Simulation summary

When rhombohedral NaScO2(0001)/orthorhombic YFeO3(110) is calculated with r²SCAN+rVV10 with HSE06 band edges, the valence-band edge of NaScO2 above that of YFeO3 is -0.485 eV and the conduction-band edge of NaScO2 above that of YFeO3 is 1.67 eV.

We ran r²SCAN+rVV10 with HSE06 band edges on P-3m1 La2O2Se(0001) on Fm-3m CaO(100) and found that its valence-band edge of La2O2Se above that of CaO is 1.00 eV and its conduction-band edge of La2O2Se above that of CaO is -1.05 eV.

We ran r²SCAN+rVV10 with HSE06 band edges on I4/mmm Na2HgO2(001) on Fm-3m MgS(100) and found that its valence-band edge of Na2HgO2 above that of MgS is 0.0361 eV and its conduction-band edge of Na2HgO2 above that of MgS is -1.01 eV.

When rhombohedral LaSb5O12(10-14)/cubic NaBr(110) is calculated with r²SCAN+rVV10 with HSE06 band edges, the valence-band edge of LaSb5O12 above that of NaBr is -0.711 eV and the conduction-band edge of LaSb5O12 above that of NaBr is -1.34 eV.

When scheelite-type CaZnF4(112)/monoclinic NdCuS2(001) is calculated with r²SCAN+rVV10 with HSE06 band edges (remark: 4f levels left out), the valence-band edge of CaZnF4 above that of NdCuS2 is -4.55 eV and the conduction-band edge of CaZnF4 above that of NdCuS2 is 1.20 eV.

We ran r²SCAN+rVV10 with HSE06 band edges on cubic SrTiO3(100)/cubic FeS2(100) and found that its valence-band edge of SrTiO3 above that of FeS2 is -0.0596 eV and its conduction-band edge of SrTiO3 above that of FeS2 is 1.04 eV.

We ran r²SCAN+rVV10 with HSE06 band edges on I4/mmm Tb2O2Te(103) on F-43m GaAs(110) (remark: 4f levels left out) and found that its valence-band edge of Tb2O2Te above that of GaAs is -0.189 eV and its conduction-band edge of Tb2O2Te above that of GaAs is 0.270 eV.

When cubic CaO(100)/cubic SrTiO3(100) is calculated with r²SCAN+rVV10 with HSE06 band edges, the valence-band edge of CaO above that of SrTiO3 is -0.730 eV and the conduction-band edge of CaO above that of SrTiO3 is 1.25 eV.

We ran r²SCAN+rVV10 with HSE06 band edges on tetragonal Zn3P2(001)/cubic Ge(100) and found that its valence-band edge of Zn3P2 above that of Ge is -0.875 eV and its conduction-band edge of Zn3P2 above that of Ge is -0.374 eV.

We ran r²SCAN+rVV10 with HSE06 band edges on P3121 BeF2(10-11) on F-43m BeTe(110) and found that its valence-band edge of BeF2 above that of BeTe is -7.28 eV and its conduction-band edge of BeF2 above that of BeTe is 1.41 eV.

When pyrite-type RuSe2(100)/cubic BaZrO3(100) is calculated with r²SCAN+rVV10 with HSE06 band edges, the valence-band edge of RuSe2 above that of BaZrO3 is 0.273 eV and the conduction-band edge of RuSe2 above that of BaZrO3 is -3.18 eV.

We ran r²SCAN+rVV10 with HSE06 band edges on orthorhombic GeSe(001)/monoclinic Ga2Se3(010) and found that its valence-band edge of GeSe above that of Ga2Se3 is 0.568 eV and its conduction-band edge of GeSe above that of Ga2Se3 is -0.156 eV.

When monoclinic InNbO4(010)/rhombohedral Al2O3(01-12) is calculated with r²SCAN+rVV10 with HSE06 band edges, the valence-band edge of InNbO4 above that of Al2O3 is -0.282 eV and the conduction-band edge of InNbO4 above that of Al2O3 is -3.61 eV.

We ran r²SCAN+rVV10 with HSE06 band edges on rhombohedral RbTmO2(0001)/cubic PtP2(100) (remark: 4f levels left out) and found that its valence-band edge of RbTmO2 above that of PtP2 is 0.0597 eV and its conduction-band edge of RbTmO2 above that of PtP2 is 3.42 eV.

We ran r²SCAN+rVV10 with HSE06 band edges on monoclinic Nb2O5(111)/rhombohedral BaNiF6(10-10) and found that its valence-band edge of Nb2O5 above that of BaNiF6 is 2.49 eV and its conduction-band edge of Nb2O5 above that of BaNiF6 is 2.61 eV.

We ran r²SCAN+rVV10 with HSE06 band edges on I-4 ZnGa2Se4(001) on P42/nmc HfO2(001) and found that its valence-band edge of ZnGa2Se4 above that of HfO2 is 3.23 eV and its conduction-band edge of ZnGa2Se4 above that of HfO2 is -0.648 eV.

When perovskite GdGaO3(110)/monoclinic ScNbO4(010), lattice match 2 is calculated with r²SCAN+rVV10 with HSE06 band edges (remark: 4f levels left out), the valence-band edge of GdGaO3 above that of ScNbO4 is 0.145 eV and the conduction-band edge of GdGaO3 above that of ScNbO4 is 0.833 eV.

When orthorhombic Si2CN4(100)/scheelite-type ZrGeO4(001) is calculated with r²SCAN+rVV10 with HSE06 band edges, the valence-band edge of Si2CN4 above that of ZrGeO4 is 1.89 eV and the conduction-band edge of Si2CN4 above that of ZrGeO4 is 1.84 eV.

We ran r²SCAN+rVV10 with HSE06 band edges on half-Heusler ZrCoBi(110)/cubic InP(110) and found that its valence-band edge of ZrCoBi above that of InP is 0.883 eV and its conduction-band edge of ZrCoBi above that of InP is 0.796 eV.

We ran r²SCAN+rVV10 with HSE06 band edges on P-4m2 AlGaAs2(112) [zincblende (110)] on Fm-3m Ba2MgWO6(110) and found that its valence-band edge of AlGaAs2 above that of Ba2MgWO6 is 3.19 eV and its conduction-band edge of AlGaAs2 above that of Ba2MgWO6 is 0.654 eV.

We ran r²SCAN+rVV10 with HSE06 band edges on cubic SiC2N4(111)/cubic ZrO2(111) and found that its valence-band edge of SiC2N4 above that of ZrO2 is 1.05 eV and its conduction-band edge of SiC2N4 above that of ZrO2 is 1.62 eV.

We ran r²SCAN+rVV10 with HSE06 band edges on cubic Li2Te(111)/tetragonal La2O2Te(101), lattice match 2 and found that its valence-band edge of Li2Te above that of La2O2Te is -0.545 eV and its conduction-band edge of Li2Te above that of La2O2Te is -0.242 eV.

We ran r²SCAN+rVV10 with HSE06 band edges on tetragonal InGaP2(100) [zincblende (110)]/cubic GaAs(110) and found that its valence-band edge of InGaP2 above that of GaAs is -0.406 eV and its conduction-band edge of InGaP2 above that of GaAs is 0.0690 eV. Measurements on the interface of Ga0.5In0.5P with GaAs find a valence band offset of 0.262 eV (GaAs's edge is the higher, film, lattice-matched, from band gap difference of 483 meV minus measured conduction band offset, infrared intersubband absorption). Measurements on the interface of GaAs with Ga0.5In0.5P find a conduction band offset of 137 meV (Ga0.5In0.5P's edge is the higher, composition x about 0.5, BEEM spectroscopy).

When hexagonal AgCoO2(10-14)/orthorhombic RuAs2(010), lattice match 3 is calculated with r²SCAN+rVV10 with HSE06 band edges, the valence-band edge of AgCoO2 above that of RuAs2 is -0.333 eV and the conduction-band edge of AgCoO2 above that of RuAs2 is 1.46 eV.